DFT results

## Si2N2O (disilicon dinitride oxide) [Cmc21, #36], Cr dopant on a Si site (Cr_Si), -2 charge state, S = 2, near-C1 symmetry
r²SCAN on HSE06 geometries results
net spin magnetization summed over all Cr sites: 3.56 electrons
net spin magnetization summed over all N sites: 0.20 electrons
net spin magnetization summed over all O sites: 0.12 electrons
net spin magnetization summed over all Si sites: 0.12 electrons